First-principles data

According to r2SCAN+rVV10, a surface Co atom (bonded to 9 Co, and to I and Hf of the adsorbate; level with the adsorbate-free surface's top heavy atom; one of 2 alike) beside intact adsorbed HfI4 on bare Co(0001) slab (coverage 1.19 per nm²) has a Co-Co bond length (min) of 2.42 Å, a maximum Co–Co bond length of 2.48 Å, a bond length between surface Co and adsorbate I of 2.67 Å and a bond length between surface Co and adsorbate Hf of 2.74 Å.